First-principles data

Calculations on MnS2 in No. 137 with r2SCAN+rVV10 yield a magnetization M of 1.00 Bohr magnetons per atom.
With r2SCAN+U, we obtain for CoWBO6 in C2 a ΔEf of -1.97 eV atom⁻¹.
Calculations on PbY2ZrO6 in C2 with DFT-HSE06 yield a computed direct band gap of 3.86 eV and a computed band gap including spin-orbit coupling of 3.50 eV.
With DFT-r2SCAN, we obtain for CaAl2TaS6 in No. 1 (remark: the magnetic order is undecided) a highest magnetic moment on any atom of 0.31 μ_B, a magnetization of 0.01 T, an abs(P(EF)) of 7 % and a magnetic energy difference ΔE = E_other − EFM (lowest-energy other order) of 0.0 meV per magnetic atom.
Calculations on Cu20Zn3Be7O40 in P3m1 with DFT-r2SCAN yield a ΔEf of -1.11 eV atom⁻¹.
Calculations on Sr2YBiO6 in Pn-3 with DFT-r2SCAN yield a D_calc of 6.29 g/cc, an energy relative to competing phases of 32 meV/atom and a cohesive energy of 5.34 eV atom⁻¹.
Calculations on Pd2InSi in No. 11 with DFT-r2SCAN yield a magnetization M of 0.00 Bohr magnetons per atom.
Calculations on the (131) surface of Nb3Ni2Si3 in Cmcm (no spin) with DFT-r2SCAN yield an electron work function of 4.61 eV.
With DFT-r2SCAN, we obtain for Ba3Ru2P4 in No. 15 a D_calc of 5.24 g/cc, an energy relative to competing phases of 154 meV/atom, a cohesive energy of 4.58 eV atom⁻¹ and a Fermi-level density of states of 0.25 per eV per atom.
With DFT-r2SCAN, we obtain for Ni3Ga2Ge in C2/m a ΔEf of -0.33 eV atom⁻¹.
Calculations on CoNi6Pd in No. 225 (double counting: fixed, bands: r2scan, kelvin: 600) with r2SCAN+DMFT at 600 K with a fixed double counting, paramagnetic yield a charge gap of the paramagnetic DMFT solution of 0.0 eV, a largest long-lived local moment along one axis in paramagnetic DMFT of 1.25 μ_B and a largest instantaneous local magnetic moment along one axis from DMFT of 1.74 μ_B.
With DFT-r2SCAN, we obtain for Mn3Co4Ge in No. 123 a magnetization M of 1.63 Bohr magnetons per atom.
Calculations on MgNi2H3 in No. 64 with DFT-r2SCAN yield a bulk modulus K of 127 GPa.
With G0W0 from r2SCAN, we obtain for VO in No. 59 (start: r²SCAN) a r2SCAN+G0W0 band gap of 2.34 eV, a minimum direct quasiparticle gap within a single spin channel (G_0W_0, r²SCAN starting point) of 2.68 eV, a spin splitting of the conduction band edge (r2SCAN+G0W0) of 0.00 eV and a valence band edge spin splitting (G0W0 on r2SCAN) of 0.00 eV.
Calculations on Zr3NbMo4N8 in Pm with DFT-r2SCAN yield a D_calc of 8.25 g/cc, an energy relative to competing phases of 48 meV/atom, a cohesive energy of 6.42 eV atom⁻¹ and a Fermi-level density of states of 0.24 per eV per atom.
With DFT-r2SCAN, we obtain for LiMnNi4Ga2 in No. 47 an atomic volume of 11.8 Å³/atom.